Simulation summary

CoF2(110) surface, top Co atom (originally bonded to 5 F) carrying 1 CH3 (the surface has 1 F fewer), 1.25 nm² cell
functional: r2SCAN+rVV10
Bader charge of the Co atom: 1.40 e
total Bader charge of the ligands: -0.46 e
outward displacement of the Co atom: 0.02 Å
length of the Co atom's shortest bond to the surface: 1.98 Å
number of the Co atom's remaining bonds to the surface: 4